Computed values

1. N substituting for O together with added F near the amorphous SiO₂/amorphous InGaZnO₄ interface (structural model 2), 6.4 Å into the a-InGaZnO₄ from interface 1: HSE06 hybrid DFT (remark: one site in one model; includes a wider rearrangement of the stack; an unsure charge correction; not checked against measurements) binding energy relative to interstitial F 7.0 Å into amorphous InGaZnO₄, bound positive, midgap Fermi level of amorphous InGaZnO₄ 0.43 eV